First-principles data

[DFT-LDA] orthorhombic ordered Mg0.2Cd0.8S0.4Se0.6 (Imm2): volume = 25.9 Å³ per atom
[DFT (PBEsol)] tetragonal CaZnSn (P4/nmm): resistivity at 300 K = 44.5 μΩ cm